First-principles data

Task: estimate the MACE-MPA-0 (machine-learned potential) result for LuSb₂O₄Cl (space group P4/mmm) ((100)-plane biaxial strain: +0.8%).
Answer: energy relative to the unstrained cell 0.792 meV/atom and mean in-plane stress, positive in tension 1.033 GPa

Task: estimate the PBEsol result for GaIn₃ (space group Pm3̄m).
Answer: lowest optical phonon at the zone centre (negative if imaginary) 53.48 cm⁻¹

Task: estimate the HSE06 result for BaSrO2 (space group P4/mmm).
Answer: computed band gap 3.60 eV

Q: What does r2SCAN give for Zn₃CdBe₃S₇ (space group R3m)?
A: The lattice constant a is 3.689 Å, the lattice constant c is 64.40 Å, the density is 3.675 g/cm³ and the mean distance to the nearest neighbour is 2.209 Å.